We ran HSE12s+SOC on Ag2 Bi1 In1 [Pm, No. 6] (at 8 GPa) and found that its theoretical band gap is 0.00 eV. When Be2 P3 Sb1 Si2 [C2, No. 5] (on the lattice of Be2Si2P3As) is calculated with PBEsol, the theoretical band gap is 0.43 eV.